DFT-HSE06 run on cubic diamond (carbon), substitutional Pd dopant, charge +1, spin 1/2, about C3v symmetry, nucleus: Pd with 12 C at 1.85 to 2.56 Å, part of the defect, 1.86 Å from the atom with the most spin (remark: transition-metal guests' couplings missed their lab check; the orbital term is left out, and may be large) finished: Pd-105 anisotropic hf coupling b (A_parallel = a_iso + 2b) = -49.9 MHz